DFT results

F-43m GaP containing 3.9×10²⁰ cm⁻³ of C_P defects (1.56% of P sites), regularly spaced neutral dopants, constrained to the pristine r2SCAN cell, no SO coupling by r²SCAN (remark: not checked against measurements) -> height of the L valley above the bottom of the conduction band in the pure host 0.184 eV, dopant-induced change in the L-valley offset from the conduction band edge -0.026 eV, conduction band energy at the Γ point with respect to the CBM in the pristine host 0.486 eV, Gamma-valley energy shift with respect to the CB edge due to doping -0.041 eV